Simulation summary

Calculations on ordered HfTaIn₀.₅Ga₀.₅ (No. 13) (superlattice with 2/2 periodicity) with DFT (r2SCAN) yield a mean distance from Ta to its 10 nearest neighbours of 2.959 Å and a mean distance from Hf to its 10 nearest neighbours of 3.010 Å.